Formula	Symmetry	Case	Functional	Remark	Surface energy [J/m2]
O<sub>6</sub>Ta<sub>2</sub>Zn (110) surface	P4<sub>2</sub>/mnm	-	r2SCAN+rVV10	-	1.17
HP-Bi<sub>2</sub>O<sub>3</sub> (11-21) surface	-	-	r2SCAN+rVV10	-	0.69
ZnGa2GeN4	I-42m	(112) surface	r²SCAN	may be polar	2.51
Ho<sub>3</sub>LaS<sub>6</sub> (100) surface	P2<sub>1</sub>/m	-	r²SCAN	-	0.84
Ga<sub>2</sub>OTi<sub>6</sub> (110) surface	Fm-3m	-	r²SCAN	-	2.19
GeSi<sub>2</sub>Ti<sub>5</sub> (001) surface	I4/mcm	-	r²SCAN	-	2.01
AgY<sub>2</sub>Zn<sub>16</sub> (11-20) surface	R3m	-	r²SCAN	-	1.25
Ag2GaAlS4	I-4	(102) surface	r²SCAN	-	0.57